Formula	Symmetry	System	Theory	Remark	Result
InGaZnO4	P2/m	O–Si complex (O_i–Si_Ga), Ga and Zn ordered in rows, charge -1, on the O site with 2 Ga at 1.89 to 1.90 Å and 2 Zn at 1.99 to 2.34 Å, atom: O with 1 Si at 1.66 Å and 2 Zn at 1.93 to 2.09 Å, part of the defect	r²SCAN ΔSCF	such values missed their lab check	O 1s XPS chemical shift vs. the mean of all oxygen sites in the defect-free crystal -0.84 eV; initial-state component of the O 1s XPS chemical shift, referenced to the mean of all oxygen sites in the defect-free crystal -1.27 eV; ΔEB(O 1s) due to final-state effects (vs. site-averaged O in the pristine host) 0.43 eV
low quartz (SiO2)	-	O–H complex (O_i–H_i), charge -1, atom: O with 1 H at 0.96 Å and 1 Si at 1.68 Å, part of the defect	PBEsol ΔSCF on r²SCAN geometries	such values missed their lab check	EB(O 1s) − EB(O 1s, perfect crystal) -2.06 eV
amorphous ternary oxide containing indium and zinc in a mole ratio of 1 to 3	-	O atom (neighbours Zn at 1.90 Å (which has 4 O), In at 2.12 Å (5 O), Zn at 2.17 Å (5 O), In at 2.18 Å (6 O)), defect-free, quenched sample 3	r²SCAN ΔSCF	not checked against measurements; a learned potential made the glass	O 1s chemical shift in binding energy, referenced to the average of all O sites in the defect-free film 0.22 eV
beta-Ga2O3	C2/m	substitutional Na impurity at the Ga site (NaGa), charge -2, on the Ga site with 6 O at 1.94 to 2.07 Å, atom: O with 2 Ga at 1.78 Å and 1 Na at 2.11 Å, 2.1 Å from the defect	r²SCAN ΔSCF	such values missed their lab check	oxygen 1s core-electron binding energy minus its value at the same site in the defect-free lattice -1.69 eV; O 1s XPS chemical shift vs. the mean of all oxygen sites in the defect-free crystal -1.57 eV; initial-state contribution to the O 1s core-level shift relative to the same site in the perfect crystal -1.81 eV; screening contribution to the O 1s binding-energy shift with respect to the corresponding site in the pristine crystal 0.12 eV
clean Ru(0001) surface	-	O atom (in C9H10O3Ru; bonded to C and Ru) of reacted tricarbonyl(2,3-dimethylbutadiene)ruthenium (split into C8H10O2Ru (on Ru) and CO (on Ru)), coverage 0.99 per nm²	r²SCAN ΔSCF on r²SCAN+rVV10 geometries	not checked against measurements; other products may be lower	O 1s CLS after adding the surface's pre-adsorption work function (ref. O bonded to C in Ru(dmbd)(CO)3 gas) -3.56 eV; initial-state part of the O 1s shift (relative to O bonded to C in gaseous Ru(dmbd)(CO)3, after adding the adsorbate-free surface's work function) -0.38 eV; final-state (screening) part of the O 1s shift (relative to O bonded to C in gaseous Ru(dmbd)(CO)3, after adding the adsorbate-free surface's work function) -3.18 eV
amorphous mixed oxide of indium, gallium and zinc in the atomic proportions 2:2:1	-	O atom (neighbours Ga at 1.91 Å (which has 5 O), Zn at 2.08 Å (4 O), In at 2.16 Å (6 O), In at 2.17 Å (6 O)), defect-free, quenched sample 7	HSE06 ΔSCF on r²SCAN geometries	not checked against measurements; a learned potential made the glass	O 1s chemical shift in binding energy, referenced to the average of all O sites in the defect-free film -0.09 eV
clean Ir(111) surface	-	O atom (bonded to C; O-C 1.14 Å; one of 3 alike) of intact adsorbed Mo(CO)6, coverage 0.98 per nm²	PBEsol ΔSCF on r²SCAN+rVV10 geometries	not checked against measurements; at best metastable, as a reacted form is lower; a charge-transfer final state, so the main line may lie higher	core-level shift (CLS) of O 1s, after addition of the surface's pre-adsorption work function, with respect to O bound to C in the free hexacarbonylmolybdenum(0) molecule -1.94 eV
amorphous ternary oxide containing gallium and zinc in a mole ratio of 2 to 1	-	O atom (neighbours Ga at 1.81 Å (which has 4 O), Ga at 1.84 Å (4 O), Ga at 1.90 Å (5 O)), defect-free, quenched sample 1	LAK ΔSCF on r²SCAN geometries	not checked against measurements; a learned potential made the glass	O 1s chemical shift in binding energy, referenced to the average of all O sites in the defect-free film 0.33 eV
amorphous SiO2 on an amorphous InGaZnO4 substrate	-	O atom (bonded to 1 Sn at 1.92 Å and 2 In at 2.15 to 2.18 Å; bonded to the added Sn; 1.1 Å into the amorphous InGaZnO4 from the interface) at Sn on Ga's site with added H (charge +2; 3.1 Å into the amorphous InGaZnO4 from the interface) in a stack	HSE06 ΔSCF	atoms' shifts narrowly missed their lab check; one small model of the interface	O 1s XPS peak shift toward higher binding energy from the average position inside the amorphous InGaZnO4 before the defect is introduced 0.81 eV
baddeleyite-type HfO2	-	O–Si complex (O_i–Si_Hf), charge 0, on the O site with 4 Hf at 2.14 to 2.25 Å, atom: O with 1 O at 1.44 Å, 1 Si at 1.83 Å and 2 Hf at 2.30 to 2.74 Å, part of the defect	r²SCAN ΔSCF	such values missed their lab check	O 1s XPS chemical shift vs. the mean of all oxygen sites in the defect-free crystal 2.65 eV; initial-state component of the O 1s XPS chemical shift, referenced to the mean of all oxygen sites in the defect-free crystal 2.55 eV; ΔEB(O 1s) due to final-state effects (vs. site-averaged O in the pristine host) 0.10 eV
La-doped HfO2/SiO2 on Si(001)	-	O atom (bonded to 2 Si at 1.62 Å with an angle of 151°; 2.7 Å into the amorphous SiO2 from the Si/SiO2 interface at the channel's upper face) in a stack	PBEsol ΔSCF on HSE06 geometries	atoms' shifts narrowly missed their lab check; one small model of the interface	ΔEB(O 1s) relative to the average inside the amorphous SiO2 on the upper channel face -0.08 eV; O 1s initial-state shift with respect to the average binding energy in the interior of the amorphous SiO2 on top of the channel -0.02 eV; core-hole relaxation part of the O 1s chemical shift with respect to the interior average of the amorphous SiO2 on the channel's upper surface -0.06 eV
SiO2/Si(001) stack (structure 2)	-	O atom (bonded to 2 Si at 1.63 to 1.65 Å with an angle of 143°; 4.8 Å from the defect's centre; 0.6 Å into the amorphous SiO2 from the interface) at a regular Si-Si bond with added S (charge 0; 1.6 Å into the Si from the interface) in a stack	PBEsol ΔSCF on HSE06 geometries	atoms' shifts narrowly missed their lab check; one small model of the interface; the passivant doesn't stay bonded at the defect; the named bond stays whole, and another breaks	O 1s binding energy shift with respect to the same atom without the defect -0.09 eV; initial-state contribution to the O 1s core-level shift relative to the same atom without the defect -0.13 eV; core-hole screening contribution to the O 1s shift with respect to the same atom in the absence of the defect 0.04 eV